{"compound": "interstitial H near the interface of SiO2 on relaxed Si0.25Ge0.75(001)", "system": "1.0 Å from interface 2 on the a-SiO2 side, q = +1: 1 Ge + 1 Si neighbours, q = -1: 1 Si neighbours", "method": "HSE", "remark": "one site in one model; a metastable level; this method missed its lab check; includes rebonding", "vertical trap level above E_V of Si0.25Ge0.75, charge state +1 → 0 [eV]": 0.95, "energy gained by relaxing the defect in charge state 0 from the geometry of charge state +1 [eV]": 0.38, "vertical trap level above E_V of Si0.25Ge0.75, charge state 0 → +1 [eV]": 0.00, "energy gained by relaxing the defect in charge state +1 from the geometry of charge state 0 [eV]": 0.57, "total mass-weighted displacement, +1/0 [amu^½ Å]": 4.7}
{"compound": "Al–Cl bond cleavage in surface-bound Al(CH3CH(CH2)CH3)3Cl, giving adsorbed Al(CH3CH(CH2)CH3)3 and adsorbed Cl, on Al/Cu-terminated η2-CuAl(001) (lattice axes b < c < a)", "method": "rev-vdW-DF2", "remark": "this method puts whole depositions too far uphill; a pose with a barely broken bond is lower", "surface reaction energy ΔE, each adsorbate in its own cell [eV]": -0.10}
{"compound": "wurtzite GaN", "space_group": "P6_3mc", "system": "Ca_Ga, charge +1, spin 1, about Cs symmetry, nucleus: Ca with 4 N at 2.19 to 2.26 Å, part of the defect, 2.26 Å from the atom with the most spin", "method": "HSE", "remark": "the isotropic part lacks core polarization", "A_iso(⁴³Ca) [MHz]": -16.0, "anisotropic ⁴³Ca hyperfine constant b (A∥ = a + 2b) [MHz]": 3.00}
{"compound": "clean Ir(111)", "system": "ordered monolayer of the phosphonic acid C11H25O3P (R-PO(OH)2 → RPO3H* + ½ H2, R = undecyl), 4.49 × 10¹⁴ molecules/cm², 2 per cell", "method": "rev-vdW-DF2", "no. of gauche bonds in tails [per cell]": 0, "average number of molecule–surface bonds [per molecule]": 2, "avg. bond length, adsorbate O to substrate Ir [Å]": 2.16}
{"compound": "Mo", "space_group": "Im-3m", "system": "K on Mo's site", "method": "r²SCAN", "remark": "not checked against measurements", "solution energy of K relative to bulk K [eV]": 6.61}
{"compound": "CH3 adsorbed on Si-terminated CoSi2(111) precovered with 0.7 iPr-dad per nm²", "system": "1.49 nm² cell, iPr-dad: 1,4-diisopropyl-1,4-diazabutadiene", "method": "optB88-vdW//rev-vdW-DF2", "remark": "the same calculation in rev-vdW-DF2 missed its lab check on clean surfaces", "surface binding energy of the adsorbate, E_b (negative if bound) [eV]": -2.34}
{"compound": "the reaction Si2H6* → 2 SiH3* on Si-terminated NiSi2(111) precovered with 1.7 PF3 per nm²", "system": "1.15 nm² cell", "method": "harmonic transition-state theory on RPBE//rev-vdW-DF2", "remark": "only an estimate, as no saddle converged", "log10 of the reactive sticking probability at 300 °C, assuming no blocking by the layer": -14.2}
{"compound": "baddeleyite (ZrO2)", "system": "Y_Zr-N_O complex, charge +3, spin 1/2, on the O site with 3 Zr at a mean 2.09 Å, about C1 symmetry, nucleus: O with 1 N at 1.36 Å and 3 Zr at 2.26 to 2.41 Å, 1.36 Å from the atom with the most spin", "method": "HSE", "p-orbital spin population in the atom's PAW sphere [electrons]": 0.085}
{"compound": "rutile GeO2", "space_group": "P42/mnm", "system": "Au on Ge's site, charge 0, spin 1/2, about C2h symmetry, nucleus: Ge with 6 O at 1.86 to 1.91 Å, 3.47 Å from the atom with the most spin, mean of 4 alike", "method": "DD-PBE0 on HSE06 geometries", "⁷³Ge quadrupolar coupling constant [MHz]": 19.6, "spin density integrated over the atom's Voronoi cell [electrons]": 0.001}
{"compound": "glassy Ga2O3", "system": "O atom (bonded to 3 Ga; 3.39 Å from the defect) at interstitial H (charge +1; as a hydroxyl; nearest metals Ga at 2.5 Å, Ga at 2.5 Å, Ga at 2.7 Å, Ga at 2.9 Å and Ga at 3.1 Å)", "method": "r²SCAN", "remark": "such values missed their lab check; a learned potential made the glass", "¹⁷O quadrupolar coupling constant C_Q [MHz]": 5.69, "quadrupolar asymmetry": 0.43}
{"compound": "an extra Ru atom in amorphous As2Se3", "system": "mean over cells' lowest sites", "method": "r2SCAN+rVV10 on r2SCAN geometries", "remark": "not checked against measurements; a learned potential made the glass; the guest binds to a flaw of the glass in some cells; inside a band", "(+4/+2) defect level above the top of the valence band [eV]": -0.28}
{"compound": "α-cristobalite SiO2(101) surface with 2.4 trimethylsiloxy and 2.4 OH groups per nm²", "system": "band of the umbrella of CH3 bonded to Si (the lower in wavenumber of 2 such; one mode per cell) at the reacting site after the step O-H* + HfCl4 → O-HfCl3* + HCl, cell area 1.6 nm²", "method": "r2SCAN+rVV10", "remark": "such values missed their lab check in r2SCAN+rVV10; one of several forms of this termination; the product may have lower forms", "harmonic vibrational frequency [cm⁻¹]": 1221, "harmonic frequency of the deuterated isotopologue (D replacing H) [cm⁻¹]": 968}
{"compound": "wurtzite AlN", "space_group": "P6_3mc", "system": "W_Al, +2 charge state with 1 unpaired e⁻", "method": "HSE06 (partly with r2SCAN force constants) + T-matrix", "remark": "not checked against measurements; the defect's scattering is probably a little low; a charged defect's resonance can depend on the cell's size; leaves out scattering by the defect's spin or reorientation; from a small supercell, whose images affect the defect strongly; the force constants are rough", "lowest phonon scattering resonance frequency (sharp or broad) from phase-shift analysis [THz]": 2.6}
{"compound": "H–Ge(100)(2×1) with one Ge–H bond per dimer atom", "system": "C atom (in C2H6Ga; bonded to 3 H and Ga; one of 2 alike) of reacted GaMe3 (split into C2H6Ga (on Ge) and CH3 (on Ge)), θ = 0.78 nm⁻²", "method": "r2SCAN ΔSCF on r2SCAN+rVV10 geometries", "remark": "not checked against measurements; other products may be lower", "C 1s core-level shift relative to C bonded to 3 H and Ga in gas-phase GaMe3 [eV]": -0.98, "initial-state effect on the C 1s BE shift relative to the C atom bonded to 3 H and Ga in GaMe3 vapor [eV]": 0.66, "C 1s core-level shift, final-state (screening) term, referenced to C bound to 3 H and Ga in gaseous Ga(CH3)3 [eV]": -1.64}
{"compound": "clean Nb(110)", "system": "ordered monolayer of the amine C8H19N (R-NH2 → RNH2*, R = octyl)", "method": "r2SCAN+rVV10 on rev-vdW-DF2 geometries", "remark": "this kind of calculation missed its lab check", "packing density with the lowest energy per molecule among 3.72, 4.34 and 5.21 [molecules/nm²]": 3.72}
{"compound": "monoclinic HfO2", "system": "Sn_Hf-C_O complex, 4-fold Hf-coordinated O site, mean distance 2.20 Å, total magnetic moment 1 μB for q = -1 and 0 μB for q = -2", "method": "DD-r2SCAN", "remark": "one charge is never the lowest (negative U); the host also self-traps holes; from an extrapolated curve; such barriers missed their lab check, and real ones can be far lower", "ΔE_b for hole capture, q = -2 (classical, from potential energy curves along the configuration coordinate) [eV]": 1.74}
{"compound": "Ga1 Sb1", "space_group": "F-43m", "system": "uniaxial deformation normal to the (111) planes, Poisson effect suppressed", "method": "r²SCAN", "true stress σ at a tensile strain of 1.2% [GPa]": 1.28, "true stress σ at a tensile strain of 3% [GPa]": 3.09, "true stress σ at a tensile strain of 6% [GPa]": 5.68, "true stress σ at a tensile strain of 9% [GPa]": 7.70, "true stress σ at a tensile strain of 12% [GPa]": 9.04, "true stress σ at a tensile strain of 15% [GPa]": 9.64}
{"compound": "reaction Ti(N(CH3)2)2Cl2* + H* → Ti(N(CH3)2)2Cl* + HCl* on Si-terminated C49-TiSi2(021) (axes a < c < b)", "method": "harmonic transition-state theory on r2SCAN+rVV10//rev-vdW-DF2", "remark": "the same calculation in rev-vdW-DF2 missed its lab check on barriers", "200 °C forward rate constant per site at unit coverages, log10(k/s⁻¹)": -4.1, "300 °C forward rate constant per site at unit coverages, log10(k/s⁻¹)": -1.2, "400 °C forward rate constant per site at unit coverages, log10(k/s⁻¹)": 0.9, "log10 of the reverse rate coefficient in s⁻¹ per surface site at 300 °C, for unit coverages of the reacting species": 9.8}
{"compound": "Si(100)-(2×1), with one H on each dimer atom", "system": "etch step (*Si)SiI3 → *SiI + SiI2(g) (SiI2 leaving; once the site has reacted with 2 HI), 1.18 nm² cell", "method": "transition-state theory on HSE06-D3(BJ)//r2SCAN+rVV10", "remark": "r2SCAN+rVV10 missed its lab check on barriers; the products lie above the transition state", "log₁₀[k(25 °C)/s⁻¹] for the barrier-crossing step": -7.2, "log₁₀[k(250 °C)/s⁻¹] for the barrier-crossing step": 1.6, "log₁₀[k(600 °C)/s⁻¹] for the barrier-crossing step": 6.2}
{"compound": "Mn substituting for Al at the coincidence interface of NiAl(110) with Si-terminated 3C-SiC(111)", "system": "1.16 nm² of interface per solute atom, surface cell ratio 10:14, relative rotation 10.9°, residual SiC strain 1.4% / -0.6%", "method": "GGA-PBEsol", "remark": "the same calculation in r2SCAN missed its lab check; an idealized interface, with no sites tried inside the SiC", "Rice-Wang change in cleavage work per impurity atom (negative when embrittling), impurity left on the NiAl side of the cleaved interface [eV]": 0.09}
{"compound": "bixbyite In2O3", "space_group": "Ia-3", "system": "Rh on In's site, on the In site with 6 O neighbours at a mean 2.18 Å, net spin 1 μB at charge +1 and 0 μB at charge 0", "method": "HSE", "remark": "the host also self-traps holes; such values missed their lab check", "spectral width of the emission at T = 0 K (h⁺ capture, initial q = 0) [eV]": 0.42}
{"compound": "gaseous IrBr2", "system": "name: iridium dibromide", "method": "G0W0@ωB97X-D3(BJ)//ωB97X-D3(BJ)", "remark": "not checked against measurements", "IE of occupied level 1, numbered from the top with degenerate levels merged [eV]": 9.6, "IE of occupied level 2, numbered from the top with degenerate levels merged [eV]": 10.0, "IE of occupied level 3, numbered from the top with degenerate levels merged [eV]": 10.4, "IE of occupied level 4, numbered from the top with degenerate levels merged [eV]": 10.8, "IE of occupied level 5, numbered from the top with degenerate levels merged [eV]": 11.0, "IE of occupied level 6, numbered from the top with degenerate levels merged [eV]": 11.7}
{"compound": "wurtzite ZnO", "space_group": "P6_3mc", "system": "As_O, overall spin moment 1 μB when the defect charge is +4, 0 μB when it is +3", "method": "HSE", "remark": "it has rearranged away from the named sites; one charge is never the lowest (negative U); the same atoms are lower as another defect; an unsure charge correction; from an extrapolated curve; such barriers missed their lab check, and real ones can be far lower", "classical barrier to electron trapping by the defect in charge state +4, from configuration-coordinate curves [eV]": 0.34}
{"compound": "a-InGaO (In:Ga = 1:2)", "system": "O atom (neighbours Ga at 1.91 Å (which has 4 O), Ga at 2.04 Å (5 O), In at 2.20 Å (6 O); 3.63 Å from the defect) at interstitial H (charge -1; as H on metal; nearest metals Ga at 1.7 Å, In at 2.1 Å, Ga at 2.5 Å, Ga at 3.1 Å and Ga at 3.4 Å)", "method": "LAK on r2SCAN geometries", "remark": "such values missed their lab check; a learned potential made the glass; usually not the lowest form at this charge", "¹⁷O quadrupolar coupling constant C_Q [MHz]": 3.75, "quadrupolar asymmetry": 0.56}